LDA run on AgBTeSe [I212121, #24] (remark: doubtful: the cell and its end members may not have kept one structure) finished: enthalpy of mixing ΔH_mix from the I-42d end members AgBSe2 and AgBTe2 = 6.714 meV atom⁻¹